1. baddeleyite-type HfO2, Sr_{Hf} center, charge -1, spin 1/2, about C1 symmetry, nucleus: O with 1 O at 2.09 Å and 4 Hf at 2.18 to 2.43 Å, 2.09 Å from the atom with the most spin: hybrid DFT (HSE06) (remark: this charge is never the stable one) principal ¹⁷O hyperfine value (smallest in size) -14.1 MHz, principal ¹⁷O hyperfine value (middle in size) -15.1 MHz, principal ¹⁷O hyperfine value (largest in size) -214 MHz, core-polarization part of the isotropic ¹⁷O hyperfine coupling 56.8 MHz
2. alpha-Al2O3, Ca_{Al}–Si_{Al} center, charge +2, spin 1, about C1 symmetry, nucleus: O with 3 Al at 1.86 to 1.93 Å and 1 Ca at 2.14 Å, 2.15 Å from the atom with the most spin: hybrid DFT (HSE06) principal ¹⁷O hyperfine value (smallest in size) -0.25 MHz, principal ¹⁷O hyperfine value (middle in size) -0.47 MHz, principal ¹⁷O hyperfine value (largest in size) -95.8 MHz, core-polarization part of the isotropic ¹⁷O hyperfine coupling 26.5 MHz
3. monoclinic ZrO2 (space group P2_1/c), Ti_{Zr}–V_{O} center, charge -1, spin 1/2, on the O site with 3 Zr at a mean 2.09 Å, about C1 symmetry, nucleus: O with 3 Zr at 2.12 to 2.26 Å and 1 Ti at 2.18 Å, 2.18 Å from the atom with the most spin: hybrid DFT (HSE06) principal ¹⁷O hyperfine value (smallest in size) -0.57 MHz, principal ¹⁷O hyperfine value (middle in size) 2.03 MHz, principal ¹⁷O hyperfine value (largest in size) 6.91 MHz, core-polarization part of the isotropic ¹⁷O hyperfine coupling -0.44 MHz
4. hafnium zirconium oxide (HfZrO4) (space group Pc), N_{O}–Ta_{Hf} center, polar orthorhombic phase, Hf and Zr in alternate (001) planes, charge -1, spin 1/2, on the O site with 2 Hf and 2 Zr at a mean 2.19 Å, about C1 symmetry, nucleus: O with 1 Hf at 2.01 Å, 1 Ta at 2.14 Å and 1 Zr at 2.15 Å, 2.14 Å from the atom with the most spin: hybrid DFT (HSE06) principal ¹⁷O hyperfine value (smallest in size) 2.92 MHz, principal ¹⁷O hyperfine value (middle in size) 4.26 MHz, principal ¹⁷O hyperfine value (largest in size) -5.87 MHz, core-polarization part of the isotropic ¹⁷O hyperfine coupling 1.04 MHz